Pd4BiSe in C2/m, Pt substituting for Pd (next to 1 Bi, 7 Pd and 3 Se), 1 in 16; MS-PBEl (remark: doubtful: it includes the strain energy of another functional's geometry); energy of substitution: 0.49 eV
VTiTaC3 in P3m1, neutral O interstitial, 24-atom cell, from the pure elements; r2SCAN meta-GGA; energy of formation: 2.69 eV
rhombohedral KCrSeTe in R3m; SevenNet-0 (machine-learned potential); bulk modulus: 38 GPa
orthorhombic Pt3Ni (110) surface in Pmmm, film thickness 8.8 Å; r2SCAN meta-GGA; net magnetic moment μ: 0.54 μB per atom
Ba2Pt4Cu5Au in Cmmm; r²SCAN+SOC; E_f: -0.33 eV atom⁻¹
rhombohedral Pb4SnSSe4 (11-20) surface in R3m, film thickness 4.3 Å; HSE06 hybrid DFT; conduction band minimum below the vacuum level: 3.03 eV
tetragonal MgLa2SiO6 (100) surface in I4/m, film thickness 5.4 Å; PBEsol+D3(BJ); conduction band minimum below the vacuum level: 1.74 eV
monoclinic K6Na6Pt6SbTe11 in Cm; HISS; calculated width of the largest electronic gap close to EF: 0.947 eV; calculated electronic gap between occupied and empty levels: 0.947 eV; largest local spin magnetic moment μ_spin: 0.288 μ_B
tetragonal YZrSb in I4/mmm; r²SCAN+D3(BJ)-ATM; average DOS within approximately ±0.4 eV of the Fermi level: 0.894 states/eV per atom
rhombohedral GaAl2BAs4 in R3m, neutral Al-on-As antisite defect (next to 1 Al and 3 B), supercell size: 32 atoms; DFT (PBEsol) (remark: doubtful: the moment doesn't fit the electron count, so bands are partly filled on this k-mesh); cell spin magnetic moment: 0.593 μ_B; largest local spin magnetic moment μ_spin: 0.042 μ_B
tetragonal CoPt5 (101) surface in P4/mmm, film thickness 10.6 Å; HSE06 hybrid DFT (remark: doubtful: it includes the strain energy of another functional's geometry); surface energy per unit area: 1.85 J/m2
tetragonal Hf3Fe2In (101) surface in P4/mmm, film thickness 11.7 Å; mBEEF; average DOS within approximately ±0.2 eV of the Fermi level: 0.641 states/eV per atom
Cd4ZnS3Se2 in Cm; DFT (PBEsol); calculated width of the largest electronic gap close to EF: 0.777 eV; calculated electronic gap between occupied and empty levels: 0.777 eV
MnTa2S6 in C2/m, sheet, 2 layers; r²SCAN+D3(BJ); net magnetic moment μ: 0.14 μB per atom
rhombohedral Ca2Rh3Zn in R-3m, neutral Ca-on-Zn antisite defect, supercell size: 24 atoms; r2SCAN meta-GGA; average DOS within approximately ±0.4 eV of the Fermi level: 0.743 states/eV per atom
PdCu3 in I4/mmm; HSE06 hybrid DFT; average DOS within approximately ±0.2 eV of the Fermi level: 0.223 states/eV per atom; average Fermi velocity: 11.43 10⁵ m/s
Ba3Hg10In in C2/m, neutral Ba vacancy (18-fold site), 28-atom cell, from the pure elements; PET-OMat-S (machine-learned potential); energy of formation: 2.02 eV
tetragonal Ti2Pt9In in P4/mmm, Ti-site Mo, substitution level 1/4; DFT (PBEsol); energy of substitution: 2.92 eV
NbWMo, (110)-oriented film, t_film ≈ 8 Å, surface ∥ parent {10-10}_hex; r2SCAN meta-GGA; calculated bandgap: 0.00 eV
BaRhIn2 in Cmcm, (001) surface, 16.0 Å film; r2SCAN meta-GGA; work function: 3.67 eV
monoclinic Ba2SrNBi in P2/m, Bi-site Sn, substitution level 1/6; DFT (PBEsol) (remark: doubtful); cell spin magnetic moment: 0.256 μ_B; largest local spin magnetic moment μ_spin: 0.113 μ_B
In2GaTeSe2 in Cm; rev-vdW-DF2; mean atomic volume: 30.2 Å³/atom
triclinic As5Te7I in P1, As-site Se (site 1 of 5), substitution level 1/10; rev-vdW-DF2; lattice parameter a: 4.107 Å; unit cell dimension b: 7.370 Å; c-axis length: 13.72 Å; doped-site bond distance d_avg, averaged over the 3 nearest neighbours: 2.763 Å; per-atom volume change ΔV/V0: 0.473 %
Sc8Se6Te3S3 in P2/m; HSE03; calculated bandgap: 1.12 eV